With r2SCAN+rVV10, we obtain for EtSH adsorbed on W(110), with half a layer of O in threefold hollows (2×1) (coverage 0.88 per nm², intact) (remark: at best metastable, as a reacted form is lower in r2SCAN+rVV10) an E_def(surface) of 0.21 eV, an adsorbate contribution to the deformation energy of 0.04 eV, an interaction energy (E_int) of the distorted fragments, adsorbate and surface of -1.51 eV and a non-local van der Waals contribution to the adsorption energy of -0.42 eV. With r2SCAN+rVV10, we obtain for AlMeCl2 adsorbed on α-cristobalite SiO2(101) with 2.4 OSiMe3 and 2.4 OH per nm² (coverage 0.61 per nm², intact) (remark: distant slab atoms move, so it may depend on the cell's size; one of several forms of this termination) an E_def(surface) of 0.49 eV, an adsorbate contribution to the deformation energy of 0.38 eV, an interaction energy (E_int) of the distorted fragments, adsorbate and surface of -2.29 eV and a non-local van der Waals contribution to the adsorption energy of -0.52 eV. Calculations on B₂H₆ on Si(100)-(2×1) bearing a NH₂–H pair on every dimer in the same-side (non-alternating) arrangement along the row (coverage 0.85 per nm², intact) with r2SCAN+rVV10 yield an E_def(surface) of 0.01 eV, an adsorbate contribution to the deformation energy of 0.01 eV, an interaction energy (E_int) of the distorted fragments, adsorbate and surface of -0.25 eV and a non-local van der Waals contribution to the adsorption energy of -0.12 eV. With r2SCAN+rVV10, we obtain for adsorbed SiCl₄ on amorphous Ta₂O₅ at an OH coverage of 4.7 groups per nm² (coverage 0.79 per nm², intact) (remark: one small patch, and a learned potential made the glass; the surface is metastable, as it has a lower form; at best metastable, as a reacted form is lower in r2SCAN+rVV10) an E_def(surface) of 0.01 eV, an adsorbate contribution to the deformation energy of 0.00 eV, an interaction energy (E_int) of the distorted fragments, adsorbate and surface of -0.64 eV, a non-local van der Waals contribution to the adsorption energy of -0.45 eV, a ΔZPE of adsorption of 0.01 eV and an ω_max of the adsorbate (harmonic) of 614 cm-1. Calculations on RuCp2 adsorbed on AlN(0001), with NH2 on three in four of the top Al atoms and NH3 on the rest (coverage 1.00 per nm², intact) with r2SCAN+rVV10 (remark: the slab has an unscreened polarization field) yield an E_def(surface) of 0.01 eV, an adsorbate contribution to the deformation energy of 0.00 eV, an interaction energy (E_int) of the distorted fragments, adsorbate and surface of -0.52 eV and a non-local van der Waals contribution to the adsorption energy of -0.39 eV. With r2SCAN+rVV10, we obtain for GaEt3 adsorbed on bare bixbyite In2O3(111) (coverage 0.56 per nm², intact) an E_def(surface) of 0.17 eV, an adsorbate contribution to the deformation energy of 0.60 eV, an interaction energy (E_int) of the distorted fragments, adsorbate and surface of -2.65 eV and a non-local van der Waals contribution to the adsorption energy of -0.67 eV. With r2SCAN+rVV10, we obtain for SiMe3(NMe2) adsorbed on bare cubic TaN(100), distorted (coverage 0.65 per nm², intact) (remark: the thin slab distorts; the surface is metastable, as it has a lower form; at best metastable, as a reacted form is lower in r2SCAN+rVV10) an E_def(surface) of 0.22 eV, an adsorbate contribution to the deformation energy of 0.40 eV, an interaction energy (E_int) of the distorted fragments, adsorbate and surface of -2.04 eV and a non-local van der Waals contribution to the adsorption energy of -0.76 eV. Calculations on the CO adsorption complex on clean Ru(0001) (coverage 0.99 per nm², intact) with r2SCAN+rVV10 yield an E_def(surface) of 0.15 eV, an adsorbate contribution to the deformation energy of 0.04 eV, an interaction energy (E_int) of the distorted fragments, adsorbate and surface of -2.40 eV, a non-local van der Waals contribution to the adsorption energy of -0.15 eV, a ΔZPE of adsorption of 0.07 eV and an ω_max of the adsorbate (harmonic) of 2007 cm-1. Calculations on InCp adsorbed on bare Cu(111) (coverage 1.14 per nm², intact) with r2SCAN+rVV10 yield an E_def(surface) of 0.01 eV, an adsorbate contribution to the deformation energy of 0.09 eV, an interaction energy (E_int) of the distorted fragments, adsorbate and surface of -1.65 eV and a non-local van der Waals contribution to the adsorption energy of -0.44 eV. Calculations on F₂ adsorbed on hydroxylated monoclinic HfO₂(1̄11), with 2.3 terminal OH, 2.3 bridging OH and 2.3 H₂O per nm² (coverage 0.76 per nm², intact) with r2SCAN+rVV10 (remark: at best metastable, as a reacted form is lower in r2SCAN+rVV10) yield an E_def(surface) of 0.10 eV, an adsorbate contribution to the deformation energy of 0.22 eV, an interaction energy (E_int) of the distorted fragments, adsorbate and surface of -0.67 eV, a non-local van der Waals contribution to the adsorption energy of -0.12 eV, a ΔZPE of adsorption of 0.02 eV and an ω_max of the adsorbate (harmonic) of 621 cm-1. With r2SCAN+rVV10, we obtain for the Mo(CO)₆/RuAl(110) adsorption system with a bare substrate (coverage 1.00 per nm², intact) (remark: at best metastable, as a reacted form is lower in r2SCAN+rVV10) an E_def(surface) of 0.44 eV, an adsorbate contribution to the deformation energy of 3.98 eV, an interaction energy (E_int) of the distorted fragments, adsorbate and surface of -8.23 eV and a non-local van der Waals contribution to the adsorption energy of -0.92 eV. Calculations on MoOCl4 adsorbed on bare RuO2(110) (coverage 0.85 per nm², intact) with r2SCAN+rVV10 (remark: the slab's magnetism is unchecked; the slab's magnetism is probably much exaggerated; at best metastable, as a reacted form is lower in r2SCAN+rVV10) yield an E_def(surface) of 0.21 eV, an adsorbate contribution to the deformation energy of 0.52 eV, an interaction energy (E_int) of the distorted fragments, adsorbate and surface of -3.24 eV, a non-local van der Waals contribution to the adsorption energy of -0.56 eV, a ΔZPE of adsorption of 0.01 eV and an ω_max of the adsorbate (harmonic) of 913 cm-1. Calculations on SiMe3(NHSiMe3) adsorbed on hydroxylated anatase TiO2(001), with 4.7 terminal OH per nm² (coverage 0.78 per nm², intact) with r2SCAN+rVV10 (remark: the real surface's reconstruction is left out) yield an E_def(surface) of 0.19 eV, an adsorbate contribution to the deformation energy of 0.13 eV, an interaction energy (E_int) of the distorted fragments, adsorbate and surface of -1.31 eV and a non-local van der Waals contribution to the adsorption energy of -0.48 eV. With r2SCAN+rVV10, we obtain for Si(OEt)4 adsorbed on a free monolayer of MoS2 (coverage 0.72 per nm², intact) an E_def(surface) of 0.00 eV, an adsorbate contribution to the deformation energy of 0.08 eV, an interaction energy (E_int) of the distorted fragments, adsorbate and surface of -0.79 eV and a non-local van der Waals contribution to the adsorption energy of -0.60 eV. Calculations on the β-Si₃N₄(0001) surface bearing 6.0 NH₂ and 6.0 NH per nm², with adsorbed BCl₃ (coverage 0.67 per nm², intact) with r2SCAN+rVV10 yield an E_def(surface) of 0.70 eV, an adsorbate contribution to the deformation energy of 1.55 eV, an interaction energy (E_int) of the distorted fragments, adsorbate and surface of -3.92 eV, a non-local van der Waals contribution to the adsorption energy of -0.34 eV, a ΔZPE of adsorption of 0.03 eV and an ω_max of the adsorbate (harmonic) of 989 cm-1. Calculations on BH₃(ads) on Si₀.₅Ge₀.₅(100)-(2×1)-H, with two H per dimer, one on each atom (coverage 0.82 per nm², intact) with r2SCAN+rVV10 (remark: one random arrangement of the alloy) yield an E_def(surface) of 0.33 eV, an adsorbate contribution to the deformation energy of 0.51 eV, an interaction energy (E_int) of the distorted fragments, adsorbate and surface of -1.73 eV, a non-local van der Waals contribution to the adsorption energy of -0.12 eV, a ΔZPE of adsorption of 0.12 eV and an ω_max of the adsorbate (harmonic) of 2619 cm-1. Calculations on HCOOH adsorbed on bare CoSi2(111), ending in a Si-Co-Si trilayer (coverage 0.91 per nm², intact) with r2SCAN+rVV10 (remark: at best metastable, as a reacted form is lower in r2SCAN+rVV10) yield an E_def(surface) of 0.05 eV, an adsorbate contribution to the deformation energy of 0.31 eV, an interaction energy (E_int) of the distorted fragments, adsorbate and surface of -1.23 eV, a non-local van der Waals contribution to the adsorption energy of -0.22 eV, a ΔZPE of adsorption of -0.01 eV and an ω_max of the adsorbate (harmonic) of 3122 cm-1. With r2SCAN+rVV10, we obtain for adsorbed AsH₃ on amorphous Al₂O₃ at an OH coverage of 7.2 groups per nm² (coverage 0.90 per nm², intact) (remark: one small patch, and a learned potential made the glass; the surface is metastable, as it has a lower form) an E_def(surface) of 0.03 eV, an adsorbate contribution to the deformation energy of 0.01 eV, an interaction energy (E_int) of the distorted fragments, adsorbate and surface of -0.44 eV, a non-local van der Waals contribution to the adsorption energy of -0.15 eV, a ΔZPE of adsorption of 0.05 eV and an ω_max of the adsorbate (harmonic) of 2234 cm-1. Calculations on SiH2(NMe2)2 adsorbed on bare TiN(100) (coverage 0.86 per nm², intact) with r2SCAN+rVV10 yield an E_def(surface) of 0.39 eV, an adsorbate contribution to the deformation energy of 2.02 eV, an interaction energy (E_int) of the distorted fragments, adsorbate and surface of -4.95 eV and a non-local van der Waals contribution to the adsorption energy of -0.78 eV. Calculations on HCOOH adsorbed on bare Ge(100), with buckled dimers (p(2×2)) (coverage 0.78 per nm², intact) with r2SCAN+rVV10 yield an E_def(surface) of 0.13 eV, an adsorbate contribution to the deformation energy of 0.34 eV, an interaction energy (E_int) of the distorted fragments, adsorbate and surface of -1.36 eV, a non-local van der Waals contribution to the adsorption energy of -0.20 eV, a ΔZPE of adsorption of 0.02 eV and an ω_max of the adsorbate (harmonic) of 2997 cm-1. With r2SCAN+rVV10, we obtain for H* on clean Rh(111) (coverage 1.01 per nm²) an E_def(surface) of 0.03 eV, an interaction energy (E_int) of the distorted fragments, adsorbate and surface of -2.98 eV, a non-local van der Waals contribution to the adsorption energy of -0.04 eV, a ΔZPE of adsorption of 0.16 eV and an ω_max of the adsorbate (harmonic) of 1102 cm-1. Calculations on Hf(OEt)4 adsorbed on bare Co(0001) (coverage 0.68 per nm², intact) with r2SCAN+rVV10 yield an E_def(surface) of 0.38 eV, an adsorbate contribution to the deformation energy of 1.57 eV, an interaction energy (E_int) of the distorted fragments, adsorbate and surface of -4.48 eV and a non-local van der Waals contribution to the adsorption energy of -1.21 eV. Calculations on N* on clean Al(111) (coverage 0.91 per nm²) with r2SCAN+rVV10 yield an E_def(surface) of 0.13 eV, an interaction energy (E_int) of the distorted fragments, adsorbate and surface of -6.43 eV, a non-local van der Waals contribution to the adsorption energy of -0.07 eV, a ΔZPE of adsorption of 0.10 eV and an ω_max of the adsorbate (harmonic) of 719 cm-1. Calculations on Si(OEt)4 adsorbed on a free sheet of graphene (coverage 0.77 per nm², intact) with r2SCAN+rVV10 yield an E_def(surface) of 0.00 eV, an adsorbate contribution to the deformation energy of 0.08 eV, an interaction energy (E_int) of the distorted fragments, adsorbate and surface of -0.82 eV and a non-local van der Waals contribution to the adsorption energy of -0.55 eV.